Simulation summary

CuZrNS in R-3m
functional: first-order quasi-harmonic phonons in HSE06 (with r²SCAN's k-mesh correction)
quasi-harmonic atomic volume at room temperature (HSE06): 14.43 A^3/atom
absolute ratio of negative- to positive-Grüneisen mode contributions to thermal expansion at room temperature (HSE06): 0.00 %

BiZn6IO12 in R-3
functional: first-order quasi-harmonic phonons in HSE06 (with r²SCAN's k-mesh correction)
quasi-harmonic atomic volume at room temperature (HSE06): 11.93 A^3/atom
absolute ratio of negative- to positive-Grüneisen mode contributions to thermal expansion at room temperature (HSE06): 3 %